Crystal  System  Functional  Remark  O 1s binding energy shift in the initial-state approximation, relative to the O mean in the pristine film [eV]  O 1s binding energy shift in the initial-state approximation, relative to the same atom without the defect [eV]
amorphous indium-gallium oxide (3:1 In:Ga)  O atom (bonded to 4 In; to 3 In without the defect; 3.70 Å from the defect) at interstitial H (charge -1; as H on metal; nearest metals In at 1.8 Å, In at 2.1 Å, In at 2.3 Å, In at 2.8 Å and In at 3.5 Å)  r²SCAN  not checked against measurements; a learned potential made the glass; usually not the lowest form at this charge; without the cell's charged background, about 0.2 eV higher per unit of positive charge; with the core hole its sign may differ  -0.15  0.13
amorphous 10:1:1 indium-gallium-zinc oxide  O atom (bonded to 3 In and 1 Zn; 2.68 Å from the defect) at an O vacancy with one H 2.5 Å away (charge -1; as H on metal; the missing O was bonded to 3 In and 1 Ga; the metals nearest to the vacant site are Ga at 1.6 Å, In at 2.1 Å, In at 2.2 Å, In at 2.4 Å and In at 3.6 Å)  r²SCAN  not checked against measurements; a learned potential made the glass; the structure isn't a minimum in HSE06; metals trap two of the electrons, and in HSE06 such forms are almost never as stable as charge +1; without the cell's charged background, about 0.2 eV higher per unit of positive charge; with the core hole its sign may differ  0.64  -0.14
amorphous indium-zinc oxide (2:1 In:Zn)  O atom (bonded to 4 In; 3.06 Å from the defect) at an O vacancy holding two H (charge 0; as two H on metals; the missing O was bonded to 3 In and 1 Zn; nearest metals In at 2.0 Å, In at 2.1 Å, In at 2.4 Å, Zn at 2.7 Å and In at 3.3 Å)  r²SCAN  not checked against measurements; a learned potential made the glass; with the core hole its sign may differ  -0.04  0.04
amorphous indium-zinc oxide (1:5 In:Zn)  O atom (bonded to 2 In and 2 Zn; 2.91 Å from the defect) at interstitial H (charge -1; as H on metal; nearest metals In at 1.8 Å, Zn at 2.7 Å, In at 2.8 Å, Zn at 2.9 Å and Zn at 2.9 Å)  r²SCAN  not checked against measurements; a learned potential made the glass; usually not the lowest form at this charge; includes a lasting rearrangement of the glass; without the cell's charged background, about 0.2 eV higher per unit of positive charge; with the core hole its sign may differ  0.11  -0.07
amorphous gallium-zinc oxide (1:1 Ga:Zn)  O atom (bonded to 2 Ga and 1 Zn; 2.73 Å from the defect) at an O vacancy holding two H (charge +2; as one H on metal and a hydroxyl; the missing O was bonded to 2 Ga and 1 Zn; nearest metals Ga at 1.5 Å, Zn at 2.4 Å, Ga at 2.5 Å, Zn at 3.1 Å and Zn at 3.3 Å)  r²SCAN  not checked against measurements; a learned potential made the glass; without the cell's charged background, about 0.2 eV higher per unit of positive charge; with the core hole its sign may differ  0.01  -0.01
amorphous gallium-zinc oxide (5:1 Ga:Zn)  O atom (bonded to 3 Ga; 3.81 Å from the defect) at an O vacancy holding one H (charge -1; as H on metal; the missing O was bonded to 2 Ga and 2 Zn; nearest metals Zn at 1.6 Å, Ga at 1.8 Å, Ga at 2.1 Å, Zn at 2.2 Å and Ga at 3.2 Å)  r²SCAN  not checked against measurements; a learned potential made the glass; metals trap two of the electrons; without the cell's charged background, about 0.2 eV higher per unit of positive charge; with the core hole its sign may differ  0.57  -0.24
amorphous 2:3:1 indium-gallium-zinc oxide  O atom (bonded to 1 In and 2 Ga; 3.95 Å from the defect) at an O vacancy (charge 0; the missing O was bonded to 2 In and 2 Ga; nearest metals Ga at 1.6 Å, In at 2.0 Å, In at 2.2 Å, Ga at 2.2 Å and Zn at 3.5 Å)  r²SCAN  not checked against measurements; a learned potential made the glass; with the core hole its sign may differ  0.10  -0.02
amorphous indium-gallium oxide (1:1 In:Ga)  O atom (bonded to 2 In and 1 Ga; 3.63 Å from the defect) at interstitial H (charge -1; as a hydroxyl; nearest metals In at 2.5 Å, In at 2.5 Å, In at 2.6 Å, In at 2.8 Å and Ga at 3.0 Å)  r²SCAN  not checked against measurements; a learned potential made the glass; metals trap two of the electrons, and in HSE06 such forms are almost never as stable as charge +1; includes a lasting rearrangement of the glass; without the cell's charged background, about 0.2 eV higher per unit of positive charge; with the core hole its sign may differ  0.11  0.32